Calculated properties

Formula, Space group, Method, Minimum Ce–N interatomic distance [Å], Minimum Pu–N interatomic distance [Å], Minimum La–N interatomic distance [Å]
La2Ce3PuN6, C2/m, r²SCAN, 2.47, 2.51, 2.64